First-principles data

When W_{Ti} in TiCoGa5 [P4/mmm] (1 in every 4 substituted) is calculated with LDA (remark: doubtful: it includes the strain energy of another functional's geometry), the substitution energy is 2.82 eV.

When W_{Ti} in Hf2ZrTiN4 [P2/m] (1 in every 4 substituted) is calculated with PET-OMAD-S (machine-learned potential), the substitution energy is 3.68 eV.

We ran PBE+D3(BJ) on Hg_{Ga} in In2GaAlO6 [R3] (1 in every 4 substituted) (remark: doubtful: it includes the strain energy of another functional's geometry) and found that its substitution energy is 5.82 eV.

When B substituting for Si in diamond cubic Si [Fd-3m] (1 in 54) is calculated with PET-OMat-S (machine-learned potential), the substitution energy is 0.50 eV.

When P_{Se} (site 2 of 4) in Hf3ZrSe8 [P2/m] (1 in every 16 substituted) is calculated with r2SCAN+rVV10 (remark: doubtful: it includes the strain energy of another functional's geometry), the substitution energy is 2.18 eV.

When P_{Ge} in GeSi2 [P-3m1] (biaxially strained by +1% in the (0001) plane ({111} in cubic notation), substituted fraction 1/8) is calculated with PBE, the substitution energy is 0.42 eV.

When I substituting for Se in a sheet of GePtS2Se2 (1 in 12) is calculated with PBE (remark: doubtful: it includes the strain energy of another functional's geometry), the substitution energy is 0.59 eV.

When Sb substituting for Ta in TaVS4 [P-6m2] (1 in 4) is calculated with SevenNet-l3i5 (machine-learned potential) (remark: doubtful: it includes the strain energy of another functional's geometry), the substitution energy is 4.29 eV.

We ran vdW-DF-cx on Pt_{Ni} in C15 HfNi2 (1 in every 16 substituted) (remark: doubtful: it includes the strain energy of another functional's geometry) and found that its substitution energy is -0.74 eV.

When Te substituting for S in In3GaSe3S [P3m1] (1 in 4) is calculated with PBE+D4 (remark: doubtful: it includes the strain energy of another functional's geometry), the substitution energy is 0.85 eV.

When As substituting for Se in PtSe [P42/mmc] (1 in 16) is calculated with PET-OMat-S (machine-learned potential), the substitution energy is 0.36 eV.

When C_{P} in BP [P6_3/mmc] (1 in every 18 substituted) is calculated with LDA (remark: doubtful: it includes the strain energy of another functional's geometry), the substitution energy is 1.59 eV.

We ran PET-OMAD-S (machine-learned potential) on Al substituting for Si (12-fold site) in TiSi2 [C2/c] (1 in 20) and found that its substitution energy is 0.33 eV.

When Ge_{Si} (site 2 of 3) in Si5C [I-4m2] (1 in every 45 substituted) is calculated with PBEsol, the substitution energy is 0.17 eV.

When N_{C} (site 2 of 3) in SnC [P6_3mc] (1 in every 24 substituted) is calculated with r2SCAN+D3(BJ) (remark: doubtful: it includes the strain energy of another functional's geometry), the substitution energy is -0.28 eV.

When I_{Se} in Cd2SeTe [R3m] (1 in every 7 substituted) is calculated with LDA (remark: doubtful: it includes the strain energy of another functional's geometry), the substitution energy is 0.51 eV.

When P_{N} (site 1 of 4) in Ga2InN3 [R3] (1 in every 12 substituted) is calculated with MACE-MPA-0+D3(BJ) (machine-learned potential), the substitution energy is 1.19 eV.

When Ga_{Si} (3-fold site) in Si2CGe [P3m1] (1 in every 18 substituted) is calculated with PBEsol, the substitution energy is -1.03 eV.

We ran PET-MAD-S 1.6 (machine-learned potential) on Cs_{Ba} in BaGe [Cmcm] (1 in every 16 substituted) and found that its substitution energy is 1.46 eV.

When Sn_{Al} (next to 2 As and 2 P) in Ga3Al3P5As [P1] (1 in every 6 substituted) is calculated with PBEsol (remark: doubtful: it includes the strain energy of another functional's geometry), the substitution energy is 1.79 eV.

We ran optB86b-vdW on Ba_{Sr} in cubic SrTiO3 [Pm-3m] (1 in every 8 substituted) (remark: doubtful: it includes the strain energy of another functional's geometry) and found that its substitution energy is 0.17 eV.

We ran r2SCAN+rVV10 on Pb_{Cd} in AuCdSn2 [P-3m1] (1 in every 9 substituted) (remark: doubtful: it includes the strain energy of another functional's geometry) and found that its substitution energy is 0.23 eV.

When Cu_{Mg} (8-fold site) in Li4Mg3Cd [R-3m] (1 in every 12 substituted) is calculated with LDA, the substitution energy is 0.51 eV.

We ran rSCAN on Cl substituting for C (site 2 of 2) in Hf4C3N [R-3m] (1 in 12) (remark: doubtful: it includes the strain energy of another functional's geometry) and found that its substitution energy is 2.03 eV.

When Hf_{Te} in Cs2TeI6 [Fm-3m] (1 in every 4 substituted) is calculated with optB88-vdW, the substitution energy is -4.32 eV.

We ran PBE on La_{Ba} (5-fold site) in Ba5Al5Pb [P-6m2] (1 in every 15 substituted) and found that its substitution energy is -0.23 eV.

When Si_{Ga} in GaAl5As6 [P3m1] (1 in every 4 substituted) is calculated with PET-OMat-S (machine-learned potential), the substitution energy is 1.03 eV.

We ran r²SCAN on Sb_{Sn} in HfSn3S8 [R-3m] (1 in every 6 substituted) and found that its substitution energy is 0.93 eV.

We ran SevenNet-0 (machine-learned potential) on Hg substituting for Ga in ScInGaN3 [P3m1] (1 in 4) and found that its substitution energy is 3.47 eV.

When C_{N} in rock-salt HfN (1 in every 27 substituted) is calculated with SevenNet-l3i5 (machine-learned potential), the substitution energy is 1.25 eV.

We ran SevenNet-0+D3(BJ) (machine-learned potential) on Sc substituting for Mo (site 2 of 2) in WMo3Se8 [P-6m2] (1 in 9) and found that its substitution energy is -0.84 eV.

We ran PET-OMat-S (machine-learned potential) on Sb_{Zr} in vacancy-ordered double perovskite Cs2ZrI6 (1 in every 4 substituted) and found that its substitution energy is 3.45 eV.